DFT results

Q: What does r2SCAN+rVV10 give for a C atom (in C4H10Al; bonded to 2 H, C and Al; one of 2 alike) of reacted AlEt3 (split into C4H10AlF (with F from the slab, on F) and C2H5 (on Si)) on Si(100)-(2×1), with one F on each dimer atom (coverage 0.85 per nm²) (remark: other products may be lower)?
A: The interatomic distance between bonded C and H atoms is 1.10 Å, the bond distance R(C–C) is 1.54 Å, the interatomic distance between bonded C and Al atoms is 1.94 Å and the height relative to the topmost heavy atom of the surface before adsorption is 1.1 Å.